Relaxed structures from a DFT study of the Zr adatom on Si-terminated C49 ZrSi2(130)

They can include metastable forms and reference structures, such as a clean host or a free molecule. Learned potentials proposed many of the starting structures, and made any amorphous part.

A slab (Si78Zr37), relaxed in r2SCAN with the first 54 atoms held:
115
Lattice="10.9992 -9.2654 0 10.9992 9.2654 0 0 0 24" pbc="T T F"
Si 4.583 -1.419 6.5
Si 8.249 -1.419 6.5
Si 11.916 -1.419 6.5
Si 15.582 -1.419 6.5
Si 19.249 -1.419 6.5
Si 11.916 7.846 6.5
Zr 11.916 -7.868 6.702
Zr 4.583 1.397 6.702
Zr 8.249 1.397 6.702
Zr 11.916 1.397 6.702
Zr 15.582 1.397 6.702
Zr 19.249 1.397 6.702
Si 8.249 -4.888 6.783
Si 11.916 -4.888 6.783
Si 15.582 -4.888 6.783
Si 8.249 4.377 6.783
Si 11.916 4.377 6.783
Si 15.582 4.377 6.783
Si 10.083 -6.121 7.7
Si 13.749 -6.121 7.7
Si 6.416 3.145 7.7
Si 10.083 3.145 7.7
Si 13.749 3.145 7.7
Si 17.415 3.145 7.7
Zr 6.416 -3.14 7.781
Zr 10.083 -3.14 7.781
Zr 13.749 -3.14 7.781
Zr 17.415 -3.14 7.781
Zr 10.083 6.125 7.781
Zr 13.749 6.125 7.781
Si 2.75 -0.324 7.983
Si 6.416 -0.324 7.983
Si 10.083 -0.324 7.983
Si 13.749 -0.324 7.983
Si 17.415 -0.324 7.983
Si 21.082 -0.324 7.983
Si 11.916 -8.483 9.458
Si 4.583 0.782 9.458
Si 8.249 0.782 9.458
Si 11.916 0.782 9.458
Si 15.582 0.782 9.458
Si 19.249 0.782 9.458
Zr 8.249 -5.667 9.661
Zr 11.916 -5.667 9.661
Si 4.583 -2.686 9.742
Si 8.249 -2.686 9.742
Si 11.916 -2.686 9.742
Si 15.582 -2.686 9.742
Zr 4.583 3.599 9.661
Zr 8.249 3.599 9.661
Zr 11.916 3.599 9.661
Zr 15.582 3.599 9.661
Si 8.249 6.579 9.742
Si 11.916 6.579 9.742
Si 6.407 -3.909 10.699
Si 10.094 -3.906 10.653
Si 13.749 -3.917 10.651
Si 6.417 5.357 10.712
Si 10.087 5.358 10.657
Si 13.754 5.362 10.662
Zr 10.083 -0.957 10.811
Zr 13.739 -0.957 10.792
Zr 2.748 -0.947 10.8
Zr 6.418 -0.929 10.797
Zr 17.411 -0.94 10.788
Zr 10.087 8.303 10.793
Si 10.09 -7.436 10.933
Si 2.74 1.84 10.922
Si 10.092 1.83 10.935
Si 13.743 1.828 10.931
Si 6.418 1.875 10.956
Si 17.416 1.865 10.954
Si 8.292 -6.362 12.256
Si 4.538 2.929 12.257
Si 8.281 2.907 12.272
Si 11.922 2.926 12.312
Si 15.562 2.915 12.297
Si 11.927 -6.353 12.378
Zr 8.249 -3.451 12.606
Zr 15.541 -3.467 12.635
Zr 11.942 -3.433 12.6
Zr 8.279 5.797 12.645
Zr 11.93 5.795 12.644
Zr 4.59 -3.443 12.684
Si 19.22 -0.591 12.846
Si 4.58 -0.511 12.809
Si 8.237 -0.531 12.847
Si 11.908 -0.571 12.851
Si 15.596 -0.578 12.859
Si 0.92 -0.548 12.867
Zr 10.033 -8.002 13.645
Zr 2.771 1.288 13.61
Zr 10.121 1.282 13.621
Zr 13.724 1.274 13.619
Zr 17.409 1.305 13.624
Zr 6.408 1.356 13.635
Si 10.214 -5.255 13.71
Si 13.643 -5.238 13.794
Si 2.773 -1.605 13.842
Si 13.753 -1.633 13.839
Si 10.063 4.037 13.788
Si 13.829 4.025 13.793
Si 10.083 7.632 13.831
Si 10.06 -1.624 13.918
Si 6.388 -1.509 13.924
Si 17.407 -1.615 13.963
Si 4.88 3.581 14.512
Si 7.817 3.633 14.509
Si 16.134 3.629 14.532
Si 7.848 -5.82 14.554
Si 11.94 3.061 14.872
Si 17.351 -3.756 14.962
Si 6.549 -3.642 14.951
Zr 9.154 -3.651 15.502
Si 9.854 -6.247 15.817

A slab (Si78Zr37), relaxed in r2SCAN with the first 54 atoms held:
115
Lattice="10.9992 -9.2654 0 10.9992 9.2654 0 0 0 24" pbc="T T F"
Si 4.583 -1.419 6.5
Si 8.249 -1.419 6.5
Si 11.916 -1.419 6.5
Si 15.582 -1.419 6.5
Si 19.249 -1.419 6.5
Si 11.916 7.846 6.5
Zr 11.916 -7.868 6.702
Zr 4.583 1.397 6.702
Zr 8.249 1.397 6.702
Zr 11.916 1.397 6.702
Zr 15.582 1.397 6.702
Zr 19.249 1.397 6.702
Si 8.249 -4.888 6.783
Si 11.916 -4.888 6.783
Si 15.582 -4.888 6.783
Si 8.249 4.377 6.783
Si 11.916 4.377 6.783
Si 15.582 4.377 6.783
Si 10.083 -6.121 7.7
Si 13.749 -6.121 7.7
Si 6.416 3.145 7.7
Si 10.083 3.145 7.7
Si 13.749 3.145 7.7
Si 17.415 3.145 7.7
Zr 6.416 -3.14 7.781
Zr 10.083 -3.14 7.781
Zr 13.749 -3.14 7.781
Zr 17.415 -3.14 7.781
Zr 10.083 6.125 7.781
Zr 13.749 6.125 7.781
Si 2.75 -0.324 7.983
Si 6.416 -0.324 7.983
Si 10.083 -0.324 7.983
Si 13.749 -0.324 7.983
Si 17.415 -0.324 7.983
Si 21.082 -0.324 7.983
Si 11.916 -8.483 9.458
Si 4.583 0.782 9.458
Si 8.249 0.782 9.458
Si 11.916 0.782 9.458
Si 15.582 0.782 9.458
Si 19.249 0.782 9.458
Zr 8.249 -5.667 9.661
Zr 11.916 -5.667 9.661
Si 4.583 -2.686 9.742
Si 8.249 -2.686 9.742
Si 11.916 -2.686 9.742
Si 15.582 -2.686 9.742
Zr 4.583 3.599 9.661
Zr 8.249 3.599 9.661
Zr 11.916 3.599 9.661
Zr 15.582 3.599 9.661
Si 8.249 6.579 9.742
Si 11.916 6.579 9.742
Si 6.419 -3.914 10.72
Si 10.08 -3.901 10.654
Si 13.749 -3.894 10.671
Si 6.419 5.364 10.654
Si 10.08 5.351 10.72
Si 13.749 5.356 10.653
Zr 2.75 -0.971 10.794
Zr 13.749 -0.953 10.832
Zr 6.411 -0.948 10.793
Zr 10.092 -0.944 10.819
Zr 17.406 -0.944 10.819
Zr 10.088 8.318 10.793
Si 10.076 -7.438 10.915
Si 2.75 1.82 10.919
Si 6.423 1.828 10.915
Si 13.749 1.833 10.924
Si 10.076 1.859 10.97
Si 17.422 1.859 10.97
Si 8.276 -6.362 12.27
Si 11.881 -6.371 12.279
Si 4.618 2.894 12.279
Si 8.222 2.903 12.27
Si 11.923 2.906 12.264
Si 15.575 2.905 12.264
Zr 11.871 -3.44 12.645
Zr 15.627 -3.44 12.645
Zr 4.548 -3.473 12.653
Zr 8.29 -3.45 12.662
Zr 8.209 5.815 12.662
Zr 11.951 5.793 12.653
Si 0.893 -0.596 12.874
Si 4.606 -0.597 12.874
Si 8.204 -0.552 12.876
Si 11.944 -0.556 12.908
Si 15.554 -0.556 12.908
Si 19.294 -0.552 12.876
Si 13.749 -5.295 13.381
Zr 10.153 -7.953 13.643
Zr 2.75 1.298 13.623
Zr 6.346 1.313 13.643
Zr 10.075 1.339 13.638
Zr 13.749 1.299 13.61
Zr 17.423 1.339 13.638
Si 10.096 -5.243 13.779
Si 2.75 -1.636 13.843
Si 6.403 4.022 13.779
Si 13.749 4.007 13.787
Si 10.067 -1.572 13.874
Si 17.431 -1.572 13.873
Si 13.749 -1.701 14.022
Si 6.416 -1.63 13.995
Si 10.083 7.635 13.995
Si 7.85 -5.654 14.508
Si 8.649 3.612 14.508
Si 11.521 3.603 14.523
Si 15.977 3.603 14.523
Si 6.413 -3.764 15.013
Si 10.085 5.502 15.014
Si 12.01 -5.977 15.063
Si 4.488 3.289 15.062
Zr 13.749 -3.994 15.523

A slab (Si78Zr37), relaxed in r2SCAN with the first 54 atoms held:
115
Lattice="10.9992 -9.2654 0 10.9992 9.2654 0 0 0 24" pbc="T T F"
Si 4.583 -1.419 6.5
Si 8.249 -1.419 6.5
Si 11.916 -1.419 6.5
Si 15.582 -1.419 6.5
Si 19.249 -1.419 6.5
Si 11.916 7.846 6.5
Zr 11.916 -7.868 6.702
Zr 4.583 1.397 6.702
Zr 8.249 1.397 6.702
Zr 11.916 1.397 6.702
Zr 15.582 1.397 6.702
Zr 19.249 1.397 6.702
Si 8.249 -4.888 6.783
Si 11.916 -4.888 6.783
Si 15.582 -4.888 6.783
Si 8.249 4.377 6.783
Si 11.916 4.377 6.783
Si 15.582 4.377 6.783
Si 10.083 -6.121 7.7
Si 13.749 -6.121 7.7
Si 6.416 3.145 7.7
Si 10.083 3.145 7.7
Si 13.749 3.145 7.7
Si 17.415 3.145 7.7
Zr 6.416 -3.14 7.781
Zr 10.083 -3.14 7.781
Zr 13.749 -3.14 7.781
Zr 17.415 -3.14 7.781
Zr 10.083 6.125 7.781
Zr 13.749 6.125 7.781
Si 2.75 -0.324 7.983
Si 6.416 -0.324 7.983
Si 10.083 -0.324 7.983
Si 13.749 -0.324 7.983
Si 17.415 -0.324 7.983
Si 21.082 -0.324 7.983
Si 11.916 -8.483 9.458
Si 4.583 0.782 9.458
Si 8.249 0.782 9.458
Si 11.916 0.782 9.458
Si 15.582 0.782 9.458
Si 19.249 0.782 9.458
Zr 8.249 -5.667 9.661
Zr 11.916 -5.667 9.661
Si 4.583 -2.686 9.742
Si 8.249 -2.686 9.742
Si 11.916 -2.686 9.742
Si 15.582 -2.686 9.742
Zr 4.583 3.599 9.661
Zr 8.249 3.599 9.661
Zr 11.916 3.599 9.661
Zr 15.582 3.599 9.661
Si 8.249 6.579 9.742
Si 11.916 6.579 9.742
Si 6.401 -3.899 10.661
Si 10.089 -3.903 10.656
Si 13.751 -3.912 10.651
Si 6.418 5.363 10.653
Si 10.082 5.359 10.652
Si 13.753 5.355 10.669
Zr 2.75 -0.958 10.783
Zr 10.075 -0.96 10.793
Zr 13.734 -0.955 10.798
Zr 17.412 -0.956 10.786
Zr 6.418 -0.94 10.777
Zr 10.089 8.299 10.778
Si 10.089 -7.441 10.908
Si 2.749 1.84 10.931
Si 6.413 1.85 10.945
Si 10.081 1.834 10.942
Si 13.747 1.838 10.93
Si 17.421 1.845 10.923
Si 8.266 -6.318 12.332
Si 8.257 2.928 12.308
Si 4.565 2.962 12.325
Si 11.923 2.952 12.327
Si 11.942 -6.339 12.399
Si 15.585 2.937 12.483
Zr 15.588 -3.454 12.617
Zr 8.222 -3.421 12.579
Zr 11.939 -3.44 12.596
Zr 8.25 5.797 12.633
Zr 11.913 5.817 12.61
Zr 4.595 -3.444 12.675
Si 0.916 -0.562 12.843
Si 15.573 -0.565 12.849
Si 19.25 -0.596 12.785
Si 4.574 -0.542 12.774
Si 8.271 -0.546 12.81
Si 11.873 -0.62 12.867
Zr 10.033 -8.014 13.634
Si 10.101 -5.252 13.593
Zr 13.677 1.241 13.591
Zr 17.475 1.234 13.595
Zr 2.781 1.259 13.608
Zr 6.406 1.275 13.61
Zr 10.09 1.274 13.63
Si 13.783 4.032 13.742
Si 6.516 -5.29 13.758
Si 13.658 -5.203 13.76
Si 2.761 -1.604 13.841
Si 13.751 -1.629 13.85
Si 17.42 -1.617 13.84
Si 6.41 -1.504 13.844
Si 6.382 4.071 13.808
Si 10.122 4.06 13.799
Si 10.078 7.642 13.835
Si 10.048 -1.645 14.01
Si 11.988 3.02 14.897
Si 4.491 3.063 14.863
Si 8.244 3.079 14.869
Si 6.487 -3.417 15.131
Si 8.066 -6.653 15.216
Zr 9.145 -3.779 15.498
Si 10.284 -6.19 15.77

A slab (Si78Zr37), relaxed in r2SCAN with the first 54 atoms held:
115
Lattice="10.9992 -9.2654 0 10.9992 9.2654 0 0 0 24" pbc="T T F"
Si 4.583 -1.419 6.5
Si 8.249 -1.419 6.5
Si 11.916 -1.419 6.5
Si 15.582 -1.419 6.5
Si 19.249 -1.419 6.5
Si 11.916 7.846 6.5
Zr 11.916 -7.868 6.702
Zr 4.583 1.397 6.702
Zr 8.249 1.397 6.702
Zr 11.916 1.397 6.702
Zr 15.582 1.397 6.702
Zr 19.249 1.397 6.702
Si 8.249 -4.888 6.783
Si 11.916 -4.888 6.783
Si 15.582 -4.888 6.783
Si 8.249 4.377 6.783
Si 11.916 4.377 6.783
Si 15.582 4.377 6.783
Si 10.083 -6.121 7.7
Si 13.749 -6.121 7.7
Si 6.416 3.145 7.7
Si 10.083 3.145 7.7
Si 13.749 3.145 7.7
Si 17.415 3.145 7.7
Zr 6.416 -3.14 7.781
Zr 10.083 -3.14 7.781
Zr 13.749 -3.14 7.781
Zr 17.415 -3.14 7.781
Zr 10.083 6.125 7.781
Zr 13.749 6.125 7.781
Si 2.75 -0.324 7.983
Si 6.416 -0.324 7.983
Si 10.083 -0.324 7.983
Si 13.749 -0.324 7.983
Si 17.415 -0.324 7.983
Si 21.082 -0.324 7.983
Si 11.916 -8.483 9.458
Si 4.583 0.782 9.458
Si 8.249 0.782 9.458
Si 11.916 0.782 9.458
Si 15.582 0.782 9.458
Si 19.249 0.782 9.458
Zr 8.249 -5.667 9.661
Zr 11.916 -5.667 9.661
Si 4.583 -2.686 9.742
Si 8.249 -2.686 9.742
Si 11.916 -2.686 9.742
Si 15.582 -2.686 9.742
Zr 4.583 3.599 9.661
Zr 8.249 3.599 9.661
Zr 11.916 3.599 9.661
Zr 15.582 3.599 9.661
Si 8.249 6.579 9.742
Si 11.916 6.579 9.742
Si 10.089 -3.896 10.642
Si 6.406 -3.913 10.696
Si 13.748 -3.909 10.655
Si 6.414 5.357 10.717
Si 10.088 5.359 10.662
Si 13.751 5.358 10.663
Zr 2.747 -0.953 10.803
Zr 10.085 -0.961 10.818
Zr 13.735 -0.959 10.806
Zr 6.418 -0.932 10.811
Zr 17.416 -0.939 10.8
Zr 10.087 8.305 10.795
Si 10.088 -7.444 10.919
Si 2.756 1.823 10.924
Si 10.089 1.828 10.938
Si 13.75 1.834 10.939
Si 17.39 1.856 10.944
Si 6.414 1.869 10.97
Si 8.243 -6.411 12.245
Si 11.976 -6.351 12.296
Si 4.556 2.907 12.26
Si 8.275 2.903 12.279
Si 11.914 2.919 12.291
Si 15.565 2.938 12.337
Zr 4.567 -3.416 12.635
Zr 8.25 -3.447 12.598
Zr 11.941 -3.449 12.621
Zr 8.276 5.811 12.65
Zr 15.535 -3.461 12.656
Zr 11.935 5.785 12.662
Si 0.913 -0.544 12.844
Si 8.258 -0.561 12.892
Si 11.887 -0.595 12.883
Si 15.604 -0.558 12.866
Si 19.238 -0.576 12.866
Si 4.579 -0.515 12.862
Si 10.081 -5.291 13.379
Zr 10.112 -7.968 13.629
Zr 10.125 1.283 13.624
Zr 13.704 1.268 13.603
Zr 17.443 1.338 13.641
Zr 2.692 1.324 13.662
Zr 6.419 1.352 13.65
Si 13.65 -5.225 13.834
Si 10.043 4.039 13.778
Si 10.092 7.635 13.842
Si 2.747 -1.599 13.853
Si 6.411 -1.55 13.929
Si 13.759 -1.615 13.859
Si 13.972 4.029 13.869
Si 10.058 -1.685 13.992
Si 17.415 -1.597 13.969
Si 4.911 3.598 14.496
Si 7.811 3.645 14.524
Si 16.395 3.831 14.484
Si 7.978 -5.893 14.657
Si 11.981 3.135 14.786
Si 17.367 -3.732 14.981
Si 11.66 -5.831 15.144
Si 6.879 -3.609 15.131
Zr 9.595 -3.931 15.472

A slab (Si78Zr37), relaxed in r2SCAN with the first 54 atoms held:
115
Lattice="10.9992 -9.2654 0 10.9992 9.2654 0 0 0 24" pbc="T T F"
Si 4.583 -1.419 6.5
Si 8.249 -1.419 6.5
Si 11.916 -1.419 6.5
Si 15.582 -1.419 6.5
Si 19.249 -1.419 6.5
Si 11.916 7.846 6.5
Zr 11.916 -7.868 6.702
Zr 4.583 1.397 6.702
Zr 8.249 1.397 6.702
Zr 11.916 1.397 6.702
Zr 15.582 1.397 6.702
Zr 19.249 1.397 6.702
Si 8.249 -4.888 6.783
Si 11.916 -4.888 6.783
Si 15.582 -4.888 6.783
Si 8.249 4.377 6.783
Si 11.916 4.377 6.783
Si 15.582 4.377 6.783
Si 10.083 -6.121 7.7
Si 13.749 -6.121 7.7
Si 6.416 3.145 7.7
Si 10.083 3.145 7.7
Si 13.749 3.145 7.7
Si 17.415 3.145 7.7
Zr 6.416 -3.14 7.781
Zr 10.083 -3.14 7.781
Zr 13.749 -3.14 7.781
Zr 17.415 -3.14 7.781
Zr 10.083 6.125 7.781
Zr 13.749 6.125 7.781
Si 2.75 -0.324 7.983
Si 6.416 -0.324 7.983
Si 10.083 -0.324 7.983
Si 13.749 -0.324 7.983
Si 17.415 -0.324 7.983
Si 21.082 -0.324 7.983
Si 11.916 -8.483 9.458
Si 4.583 0.782 9.458
Si 8.249 0.782 9.458
Si 11.916 0.782 9.458
Si 15.582 0.782 9.458
Si 19.249 0.782 9.458
Zr 8.249 -5.667 9.661
Zr 11.916 -5.667 9.661
Si 4.583 -2.686 9.742
Si 8.249 -2.686 9.742
Si 11.916 -2.686 9.742
Si 15.582 -2.686 9.742
Zr 4.583 3.599 9.661
Zr 8.249 3.599 9.661
Zr 11.916 3.599 9.661
Zr 15.582 3.599 9.661
Si 8.249 6.579 9.742
Si 11.916 6.579 9.742
Si 13.74 -3.898 10.643
Si 13.747 5.357 10.649
Si 6.419 -3.911 10.717
Si 10.086 -3.91 10.669
Si 6.429 5.356 10.674
Si 10.074 5.362 10.659
Zr 2.745 -0.968 10.785
Zr 10.085 -0.958 10.801
Zr 13.741 -0.952 10.82
Zr 6.417 -0.946 10.79
Zr 17.415 -0.931 10.804
Zr 10.081 8.316 10.795
Si 10.085 -7.43 10.924
Si 2.758 1.826 10.894
Si 13.735 1.835 10.936
Si 6.428 1.849 10.951
Si 10.084 1.825 10.957
Si 17.419 1.873 10.968
Si 8.281 -6.356 12.259
Si 11.888 -6.35 12.33
Si 4.672 2.916 12.309
Si 8.277 2.895 12.275
Si 11.901 2.917 12.318
Si 15.551 2.904 12.279
Zr 4.552 -3.473 12.65
Zr 11.908 -3.452 12.65
Zr 15.597 -3.366 12.558
Zr 11.907 5.793 12.624
Zr 8.297 -3.472 12.654
Zr 8.236 5.8 12.663
Si 4.601 -0.603 12.845
Si 19.255 -0.511 12.828
Si 0.894 -0.597 12.853
Si 8.212 -0.582 12.857
Si 11.914 -0.569 12.86
Si 15.581 -0.499 12.854
Si 13.856 -5.309 13.427
Zr 10.127 -7.974 13.632
Zr 2.719 1.235 13.575
Zr 13.701 1.283 13.623
Zr 17.422 1.359 13.64
Zr 6.375 1.292 13.663
Zr 10.068 1.281 13.652
Si 2.742 -1.648 13.825
Si 10.068 -1.622 13.849
Si 13.766 4.028 13.786
Si 10.067 4.066 13.781
Si 10.239 -5.248 13.88
Si 13.773 -1.637 13.921
Si 17.423 -1.561 13.861
Si 10.05 7.638 13.852
Si 6.408 -1.626 13.979
Si 5.748 4.131 14.261
Si 7.972 -5.673 14.502
Si 16.006 3.628 14.525
Si 7.976 3.324 14.635
Si 11.903 3.05 14.905
Si 6.474 -3.764 14.98
Si 12.359 -5.773 15.243
Zr 14.379 -3.837 15.441
Si 3.897 2.841 15.406

A slab (Si52Zr25), relaxed in r2SCAN with the first 36 atoms held:
77
Lattice="7.3328 -9.2654 0 7.3328 9.2654 0 0 0 24" pbc="T T F"
Si 4.583 -1.419 6.5
Si 8.249 -1.419 6.5
Si 11.916 -1.419 6.5
Si 8.249 7.846 6.5
Zr 8.249 -7.868 6.702
Zr 4.583 1.397 6.702
Zr 8.249 1.397 6.702
Zr 11.916 1.397 6.702
Si 4.583 -4.888 6.783
Si 8.249 -4.888 6.783
Si 4.583 4.377 6.783
Si 8.249 4.377 6.783
Si 6.416 -6.121 7.7
Si 2.75 3.145 7.7
Si 6.416 3.145 7.7
Si 10.083 3.145 7.7
Zr 2.75 -3.14 7.781
Zr 6.416 -3.14 7.781
Zr 10.083 -3.14 7.781
Zr 6.416 6.125 7.781
Si 2.75 -0.324 7.983
Si 6.416 -0.324 7.983
Si 10.083 -0.324 7.983
Si 13.749 -0.324 7.983
Si 0.917 0.782 9.458
Si 4.583 0.782 9.458
Si 8.249 0.782 9.458
Si 11.916 0.782 9.458
Zr 4.583 -5.667 9.661
Zr 8.249 -5.667 9.661
Si 4.583 -2.686 9.742
Si 8.249 -2.686 9.742
Si 11.916 -2.686 9.742
Zr 4.583 3.599 9.661
Zr 8.249 3.599 9.661
Si 8.249 6.579 9.742
Si 6.412 -3.906 10.653
Si 10.082 -3.897 10.666
Si 6.421 5.36 10.652
Si 10.083 5.366 10.655
Zr 2.75 -0.953 10.795
Zr 6.424 -0.955 10.809
Zr 10.083 -0.957 10.82
Zr 13.742 -0.954 10.808
Si 6.393 -7.44 10.929
Si 2.749 1.833 10.916
Si 6.44 1.825 10.928
Si 10.083 1.838 10.956
Si 8.191 -6.377 12.291
Si 4.64 2.886 12.29
Si 8.263 2.915 12.327
Si 11.901 2.915 12.326
Zr 4.579 -3.439 12.634
Zr 8.209 -3.437 12.629
Zr 4.623 5.83 12.628
Zr 8.253 5.826 12.633
Si 0.921 -0.551 12.841
Si 4.579 -0.551 12.839
Si 8.265 -0.593 12.885
Si 11.901 -0.592 12.883
Si 10.085 -5.285 13.38
Zr 2.75 1.316 13.623
Zr 10.083 1.266 13.641
Zr 6.437 -7.964 13.657
Zr 6.395 1.302 13.657
Si 6.439 -5.206 13.769
Si 6.397 4.059 13.767
Si 10.084 4.068 13.801
Si 2.751 -1.6 13.855
Si 6.398 -1.597 13.89
Si 6.434 7.667 13.889
Si 10.084 -1.69 14.019
Si 8.244 3.062 14.912
Si 11.925 3.06 14.909
Si 8.364 -5.946 15.069
Si 4.478 3.307 15.068
Zr 10.093 -3.958 15.521

A slab (Si52Zr25), relaxed in r2SCAN with the first 36 atoms held:
77
Lattice="7.3328 -9.2654 0 7.3328 9.2654 0 0 0 24" pbc="T T F"
Si 4.583 -1.419 6.5
Si 8.249 -1.419 6.5
Si 11.916 -1.419 6.5
Si 8.249 7.846 6.5
Zr 8.249 -7.868 6.702
Zr 4.583 1.397 6.702
Zr 8.249 1.397 6.702
Zr 11.916 1.397 6.702
Si 4.583 -4.888 6.783
Si 8.249 -4.888 6.783
Si 4.583 4.377 6.783
Si 8.249 4.377 6.783
Si 6.416 -6.121 7.7
Si 2.75 3.145 7.7
Si 6.416 3.145 7.7
Si 10.083 3.145 7.7
Zr 2.75 -3.14 7.781
Zr 6.416 -3.14 7.781
Zr 10.083 -3.14 7.781
Zr 6.416 6.125 7.781
Si 2.75 -0.324 7.983
Si 6.416 -0.324 7.983
Si 10.083 -0.324 7.983
Si 13.749 -0.324 7.983
Si 0.917 0.782 9.458
Si 4.583 0.782 9.458
Si 8.249 0.782 9.458
Si 11.916 0.782 9.458
Zr 4.583 -5.667 9.661
Zr 8.249 -5.667 9.661
Si 4.583 -2.686 9.742
Si 8.249 -2.686 9.742
Si 11.916 -2.686 9.742
Zr 4.583 3.599 9.661
Zr 8.249 3.599 9.661
Si 8.249 6.579 9.742
Si 10.097 -3.896 10.636
Si 6.405 -3.926 10.717
Si 6.417 5.358 10.659
Si 10.075 5.366 10.656
Zr 2.752 -0.952 10.799
Zr 6.417 -0.952 10.804
Zr 10.085 -0.951 10.802
Zr 13.744 -0.945 10.799
Si 2.755 1.839 10.926
Si 6.417 1.841 10.938
Si 6.423 -7.402 10.954
Si 10.088 1.838 10.963
Si 11.918 2.904 12.241
Si 8.26 -6.339 12.299
Si 8.278 2.903 12.294
Si 4.646 2.896 12.361
Zr 4.53 -3.48 12.638
Zr 8.291 -3.465 12.596
Zr 11.924 -3.394 12.613
Zr 8.211 5.787 12.659
Si 0.903 -0.543 12.834
Si 8.239 -0.543 12.786
Si 11.927 -0.507 12.84
Si 4.603 -0.62 12.907
Zr 6.427 -7.897 13.645
Si 10.184 -5.28 13.588
Zr 6.455 1.233 13.609
Zr 2.742 1.26 13.627
Zr 10.078 1.306 13.646
Si 2.716 -1.648 13.829
Si 10.08 -1.579 13.839
Si 10.031 4.075 13.784
Si 6.479 -1.722 13.863
Si 6.407 7.701 13.878
Si 6.163 4.049 13.951
Si 4.815 -5.835 14.529
Si 7.937 -5.742 14.706
Si 8.138 3.11 14.795
Zr 9.419 -3.583 15.473
Si 4.502 4.815 15.463
Si 2.78 2.98 15.773
